- BeCdSi₂P₄ (space group I4̄): PBEsol E_form -0.25 eV atom⁻¹
- Pt₅Ge (space group C2/m): PBEsol E_form -0.15 eV atom⁻¹
- MoWSe2Te2 (space group P-6m2): rVV10 E_form -0.29 eV atom⁻¹
- Ca₃MgSe₄ (space group Pm3̄m): r²SCAN E_form -2.06 eV atom⁻¹